Task: estimate the r2SCAN+rVV10 result for CsGe3Rh4 [P4/mmm, #123].
Answer: rigidity modulus 34 GPa and E 86 GPa

Task: estimate the DFT (r2SCAN) result for YCu [Pm-3m].
Answer: rigidity modulus 38 GPa and E 97 GPa

Q: What does DFT (r2SCAN) give for Bi2HfRbTa16 [P4mm, #99]?
A: The rigidity modulus is 44 GPa and the E is 119 GPa.

Q: What does DFT (r2SCAN) give for Ag3AsMg2O6 [Cm, #8]?
A: The rigidity modulus is 21 GPa and the E is 57 GPa.

Q: What does r2SCAN+rVV10 give for GaHfLiPt [F-43m, #216]?
A: The rigidity modulus is 76 GPa and the E is 195 GPa.

Q: What does DFT (r2SCAN) give for Co25Fe2Mn11 [P-1, #2]?
A: The rigidity modulus is 95 GPa and the E is 240 GPa.

Task: estimate the r2SCAN+rVV10 result for Ag2Cd2Hg4In2S9Te [C2, #5].
Answer: rigidity modulus 13 GPa and E 36 GPa

Q: What does DFT (r2SCAN) give for Pd4AgHg3 [P4/mmm]?
A: The rigidity modulus is 38 GPa and the E is 105 GPa.

Q: What does r2SCAN+U give for Mg3NiO4 [Cmmm]?
A: The rigidity modulus is 129 GPa and the E is 311 GPa.

Task: estimate the r2SCAN+rVV10 result for ScTe [Fm-3m].
Answer: rigidity modulus 34 GPa and E 87 GPa

Task: estimate the DFT (r2SCAN) result for strontium pyrotantalate [Cmc21, #36].
Answer: rigidity modulus 75 GPa and E 187 GPa

Task: estimate the DFT (r2SCAN) result for Al4LaNb2 [I4/mmm, #139].
Answer: rigidity modulus 57 GPa and E 144 GPa